compound & case & method & remark & log10 of the reactive sticking probability at 300 °C, assuming no blocking by the layer \\
\hline
the reaction AlH(CH3)2* → Al(CH3)2* + H* on Al-terminated Al3Ta(110) precovered with 5.7 I per nm² & 1.4 nm² cell & harmonic transition-state theory on r2SCAN+rVV10//rev-vdW-DF2 & the same calculation in rev-vdW-DF2 missed its lab check on clean surfaces' barriers; any barrier to entering the layer is left out & 0.0 \\
the reaction CH3CH2OH* → CH3CH2O* + H* on Ir(111) precovered with 1.9 (MeCp) per nm² & 1.61 nm² cell & harmonic transition-state theory on RPBE//rev-vdW-DF2 & any barrier to entering the layer is left out & -12.1 \\